According to r²SCAN, Pt4CuZnAl2 [R-3m] has a unscreened plasma energy of free electrons of 7.31 eV, a least unscreened plasma energy over polarisations of 6.89 eV, a lowest plasmon of 19.79 eV, a plasmonic quality −ε1/ε2 at 633 nm of 0.56, a sunlight absorbed by an opaque piece of 31 % and a daylight through a 10 nm film of 39 %.